Computed values

beta-platinum dioxide (space group Pnnm, orthorhombic) | r²SCAN+rVV10 | D_calc: 11.84 g/cm^3 | energy above the lowest-energy combination of other phases: -194 meV per atom | cohesion energy: 4.61 eV atom⁻¹ [observed: PtO2 (P-3m1): density 10.2 g/cm³]
Cu2AgSn (space group Fm-3m, cubic) | r²SCAN | E_form: 0.10 eV atom⁻¹
Ni4Zn3Si (space group P4/mmm, tetragonal), (104) slab | r²SCAN | H2 adsorption energy ΔE_ads in the molecular state from r2SCAN: -0.39 eV
AgMgInSe3 (space group Cm) | r²SCAN+rVV10 | D_calc: 4.94 g/cm^3 | energy above the lowest-energy combination of other phases: 26 meV per atom | cohesion energy: 3.42 eV atom⁻¹
Bi2TeSe5 (space group Cmcm), (010) surface | r²SCAN+rVV10 | electron work function: 5.52 eV
ordered Mg0.8Zn0.2Se (space group P3m1, trigonal), (11-20) slab | the study of adsorption in HSE06+D4 (starting from r²SCAN+rVV10's structures) | E_ads of CO (HSE06+D4): -0.56 eV
AgRuTe4 (space group P2/m, monoclinic) | r²SCAN | magnetic moment per atom: 0.00 μ_B/atom
MgPdF6 (space group R-3, rhombohedral) | r²SCAN+rVV10 | D_calc: 4.38 g/cm^3 | energy above the lowest-energy combination of other phases: -68 meV per atom | cohesion energy: 3.84 eV atom⁻¹ [observed: density 4.21 g/cm³ (LiSbF6 type, X-ray)]